Simulation summary

[optB88-vdW] monoclinic K2LuInO4 [P2/m]: calculated smallest direct gap = 2.253 eV
[r2SCAN] triclinic NaAuCdSiS2Se2 [P1]: density = 4.934 g/cm³, mean distance to the nearest neighbour = 2.324 Å, lattice constant a = 5.191 Å, lattice constant b = 5.984 Å, lattice constant c = 7.230 Å, mean distance from the Au site to its 4 nearest neighbours = 2.783 Å
[HSE06] monoclinic MnSnS4 [P2/m], strained +4.5% in shear between [010] and [001]: largest spin moment on one atom = 3.523 μB
[r2SCAN] B2PSb [R3m], +4.5% biaxial strain in the (0001) plane: energy relative to the unstrained cell = 54.53 meV/atom, mean in-plane stress, positive in tension = 12.01 GPa